{"compound": "O vacancy near the interface of amorphous Al2O3 on the (001) surface of bixbyite In2O3", "system": "z = 0.0 Å into amorphous Al2O3, with z = 0 at interface 2", "method": "r²SCAN", "remark": "one site in one model; one charge is only metastable; a nearby site is lower; a lower state of another sort isn't counted; includes a wider rearrangement of the stack; a lower structure may be missing; the same calculation in HSE06 missed its lab check", "ε(+2/+1) − E_VBM of bixbyite In2O3 [eV]": 2.24}